First-principles data

At the LDA level, YGaN2 (space group P3m1) (-2.25% biaxial strain in the (11-20) plane) shows an electron band mass of 0.15 mₑ.